formula  symmetry  system  theory  result
(041) Zr₄N surface  Cmce  -  DFT (PBEsol)  workfunction 3.84 eV
Ba3CoN3  P63/m  no spin  r2SCAN meta-GGA  heat of formation -0.55 eV/atom
MgBi₄Te₇  P-3m1  -  r2SCAN+rVV10  average volume per atom 33.7 Å^3/atom
Nb₂Hg₂O₇  Fd-3m  -  HSE06 with spin-orbit coupling where it matters, over all directions  m_e* 0.30 mₑ
(010) LGSe surface  Pna2₁  atoms: as cut  r2SCAN+rVV10  ionization energy (IE) calculated with a semilocal XC functional 5.79 eV; depth of the conduction band minimum below the vacuum level in semilocal DFT 3.05 eV
(10-12) AlCr₃C₂ surface  P6₃/mmc  -  r2SCAN meta-GGA  workfunction 4.29 eV
spinel copper thiochromite  -  -  r2SCAN meta-GGA  crystallographic density D_x 4.13 g cm⁻³; E_hull (compound itself excluded from the hull) -61 meV atom⁻¹; E_coh per atom 4.13 eV/atom; total density of states (TDOS) at E_F 0.28 per eV per atom
(20-1) Ir₂Mn surface  Cm  -  RPBE  DFT (RPBE) adsorption energy for H* -0.64 eV; DFT (RPBE) adsorption energy for S* -1.924 eV; RPBE adsorption energy difference E_ads(H) − E_ads(S) 1.29 eV